First-principles data

When substitutional ruthenium on the silicon site (Ru_Si) in Si2CN4 (silicon carbodiimide nitride) in Aea2 is calculated with HSE06, the minimum Ru–N interatomic distance in charge state +1 is 1.82 Å, the Ru dopant offset from the lattice site at q = +1 is 0.19 Å, the minimum Ru–N interatomic distance in charge state 0 is 1.85 Å, the Ru dopant offset from the lattice site at q = 0 is 0.25 Å, the minimum Ru–N interatomic distance in charge state -1 is 1.96 Å and the Ru dopant offset from the lattice site at q = -1 is 0.35 Å.